C5H12N2S [C2/c] by r²SCAN+rVV10 shifted to the HSE06 gap => refractive index n (λ → ∞) 1.73, electronic part of the relative permittivity (ε_el) 2.99, refractive index at 589 nm 1.77, zero-frequency electronic birefringence Δn(0) 0.237, birefringence at 589 nm 0.276, Abbe value 25
AcRh2O6 [P-31m, #162] by r²SCAN shifted to the HSE06 gap => refractive index n (λ → ∞) 4.72, electronic part of the relative permittivity (ε_el) 22.3, refractive index at 589 nm 2.01, zero-frequency electronic birefringence Δn(0) 2.074, birefringence at 589 nm 0.659, photon energy at which the direct absorption coefficient reaches 1 μm⁻¹ 0.52 eV
Hg2P2O7·2H2O [P-1, #2] by r²SCAN shifted to the HSE06 gap => refractive index n (λ → ∞) 1.74, electronic part of the relative permittivity (ε_el) 3.01, refractive index at 589 nm 1.76, zero-frequency electronic birefringence Δn(0) 0.043, birefringence at 589 nm 0.047, Abbe value 39
BaFeSi4O10 [P4/nmm] by r²SCAN+U shifted to the HSE06 gap => refractive index n (λ → ∞) 1.62, electronic part of the relative permittivity (ε_el) 2.62, refractive index at 589 nm 1.63, zero-frequency electronic birefringence Δn(0) 0.015, birefringence at 589 nm 0.017, Abbe value 54; vs experiment: BaFeSi4O10 (gillespite, P4/ncc): refractive index 1.62 (at 589 nm, in the basal plane, synthetic), size of the birefringence 0.002 (single crystal, at 589 nm)